Computed values

With r2SCAN+rVV10, we obtain for P6_3/mmc Ti(10-10)/Fm-3m CaO(100) (remark: this method failed a lab check: work of separation) a W_sep of 1.49 J/m^2.

With r2SCAN+rVV10, we obtain for R-3c Al2O3(0001)/P-3m1 PtS2(0001) a W_sep of 0.483 J/m^2, a shortest film–substrate distance of 2.61 angstrom and an interfacial dipole of 0.574 eV.

Calculations on Fm-3m Au(100)/Fm-3m NaCl(100) with r2SCAN+rVV10 (remark: this method failed a lab check: work of separation) yield a W_sep of 0.432 J/m^2.

Calculations on Mg(0001) in contact with MgF2(101) with r2SCAN+rVV10 (remark: this method failed a lab check: a work of adhesion's change between two substrates) yield a W_sep of 0.540 J/m^2, an interfacial work of adhesion (bounded above by 2γ of the metal) of 0.542 J/m^2 and a Young's contact angle of 101 deg.

With r2SCAN+rVV10 with HSE06 band edges, we obtain for P4_2/mnm GeO2(100) grown on Fd-3m Si(100), coincidence cell 2 a ΔE_v (GeO2 relative to Si) of -3.41 eV and a ΔE_c (GeO2 relative to Si) of -0.779 eV.

Calculations on Fm-3m LiF(100) grown on Fd-3m Ge(110), coincidence cell 2 with r2SCAN+rVV10 with HSE06 band edges yield a ΔE_v (LiF relative to Ge) of -4.86 eV and a ΔE_c (LiF relative to Ge) of 6.32 eV.

Calculations on I4/mcm Pt3Ge(101)/Pm-3m BaSnO3(100) with r2SCAN+rVV10 yield a shortest film–substrate distance of 1.87 angstrom and an interfacial dipole of 0.822 eV.

With r2SCAN+rVV10, we obtain for R-3 La4Ti3O12(0001) on P63/mmc MoTe2(0001) a W_sep of 0.416 J/m^2, a shortest film–substrate distance of 3.42 angstrom and an interfacial dipole of -0.300 eV.

With r2SCAN+rVV10 with HSE06 band edges, we obtain for Fm-3m NaCl(100) grown on Fm-3m LiH(100) a ΔE_v (NaCl relative to LiH) of -2.44 eV and a ΔE_c (NaCl relative to LiH) of 0.282 eV.

With r2SCAN+rVV10 with HSE06 band edges, we obtain for I-42d ZnCN2(110) grown on I-42d CuInS2(101) a ΔE_v (ZnCN2 relative to CuInS2) of -1.64 eV and a ΔE_c (ZnCN2 relative to CuInS2) of 2.09 eV.

Calculations on orthorhombic TiCoB3 (Cmcm) with r2SCAN meta-GGA yield a ρ_calc of 5.66 g cm⁻³, an energy above the lowest-energy combination of other phases of 34 meV per atom, a cohesive energy of 6.35 eV per atom and a DOS at E_F of 0.17 per eV per atom.

With r2SCAN+rVV10, we obtain for F-43m ZnSe(110)/P2_1/c La2Si2O7(011) a W_sep of 0.708 J/m^2, a shortest film–substrate distance of 1.99 angstrom and an interfacial dipole of 2.70 eV.

Calculations on Fm-3m Co2FeAl(100)/Fm-3m Li2O(111) with r2SCAN+rVV10 (remark: this method failed a lab check: work of separation) yield a W_sep of 0.980 J/m^2.

Calculations on the rhombohedral Ta3CoB5 (10-11) surface (R32) (non-spin-polarized) with r2SCAN meta-GGA yield an E_surf of 3.29 J/m^2.

Calculations on the interface of GaAs1−xPx (x = 0.5) with AlxGa1−xAs (x = 0.6875) grown on GaAs(001) with HSE06 + SOC yield a ΔE_c (Al0.6875Ga0.3125As relative to GaAs0.5P0.5) of -0.0290 eV, a ΔE_v (GaAs0.5P0.5 relative to Al0.6875Ga0.3125As) of 0.249 eV, a theoretical band gap of GaAs0.5P0.5 of 1.73 eV and a theoretical band gap of Al0.6875Ga0.3125As of 1.95 eV.

With r2SCAN+rVV10, we obtain for P-3m1 SnSe2(0001)/Fm-3m CdO(100) a W_sep of 0.515 J/m^2, a shortest film–substrate distance of 2.91 angstrom and an interfacial dipole of 0.488 eV.

With r2SCAN+rVV10, we obtain for Fm-3m Pd(111)/Pm-3m TiIr3(111) a W_sep of 4.84 J/m^2, a shortest film–substrate distance of 2.71 angstrom and a contact potential difference Φ(Pd) − Φ(TiIr3) of 0.257 eV.

Calculations on orthorhombic Sr2Cd2SbAsF2 (Pmma) with r2SCAN+rVV10 yield an incompressibility of 52 GPa.

With r2SCAN+rVV10 with HSE06 band edges, we obtain for P4_2/mnm MgSb2O6(101) with a Fd-3m ZrMo2(111) overlayer (remark: this method failed a lab check: a barrier's change between two metals on one substrate) a Schottky barrier height for electrons of -0.108 eV and a Schottky barrier height for holes of 3.38 eV.

With r2SCAN+rVV10 with HSE06 band edges, we obtain for F-43m AgI(110) grown on Cmce Ba5Sb4(201), coincidence cell 2 a ΔE_v (AgI relative to Ba5Sb4) of -1.45 eV and a ΔE_c (AgI relative to Ba5Sb4) of 0.117 eV.

With r2SCAN+rVV10, we obtain for P4_2/mnm RuO2(110)/I4/mcm CoSn2(101), coincidence cell 2 a W_sep of 1.73 J/m^2, a shortest film–substrate distance of 1.86 angstrom and a contact potential difference Φ(RuO2) − Φ(CoSn2) of 1.05 eV.

With r2SCAN+rVV10, we obtain for I4/mcm Zr2Si(101)/Fm-3m Xe(100) (remark: this method failed a lab check: work of separation) a W_sep of 0.236 J/m^2.

Calculations on P6/mmm YCu5(0001) on P-3m1 Mg3Sb2(10-11) with r2SCAN+rVV10 yield a shortest film–substrate distance of 2.58 angstrom and an interfacial dipole of 1.35 eV.

With r2SCAN+rVV10, we obtain for Fm-3m Au(111)/R3m GeTe(11-20) a shortest film–substrate distance of 2.54 angstrom and an interfacial dipole of 0.641 eV.